Simulation summary

| compound | case | method | result |
|---|---|---|---|
| monoclinic Ga2O3 | Fe atom occupying a Ga lattice site (Fe(Ga)), octahedral Ga site, neutral, 5 unpaired electrons | HSE06 | on-site force constant of Fe along the softest direction 13.2 eV/Å²; on-site force constant of Fe along the intermediate principal axis 17.7 eV/Å²; largest eigenvalue of the on-site force-constant matrix of Fe 19.2 eV/Å² |
| cubic AlAs | Fe interstitial (Fe(i)), neutral, 2 unpaired electrons | PBEsol | on-site IFC of Fe (isotropic) 3.7 eV/Å² |